We ran RPBE on face-centered cubic Au(331) and found that its surface energy per unit area is 0.61 J/m^2. As measured, Au (Fm-3m) has a mean surface energy of 1.37 J/m² (in ultra high vacuum or helium).
When RaGe₂O₅ in No. 64 is calculated with hybrid DFT (HSE06), the computed electronic band gap is 3.78 eV.
We ran DFT (LDA) on Zr₄Ni₃Ir in No. 25 and found that its cell volume per atom is 16.3 Å³ per atom.
When CrB-type HfAl(010) in No. 63 is calculated with DFT-PBEsol, the vacuum work function is 4.63 eV.
We ran optB86b-vdW on ZrTiS6 in Pm and found that its density is 3.51 g/cm3 and its E_hull (compound itself excluded from the hull) is 15 meV atom⁻¹.
We ran the study of a defect (r2SCAN, against HSE06's band edges) on Cu in an interstitial position in orthorhombic YF₃ in No. 62 and found that its defect formation energy (DFE) with E_F at the center of the band gap, under defect-favoring growth conditions is 3.28 eV and its midgap interstitial formation energy E_form relative to the elemental phase is 3.28 eV.
When V₆MnSi(211) in No. 200 is calculated with DFT (r2SCAN), the vacuum work function is 4.13 eV.
When TmIn₃Al₈P₁₂ in No. 1 is calculated with DFT (r2SCAN), the cell volume per atom is 22.3 Å³ per atom.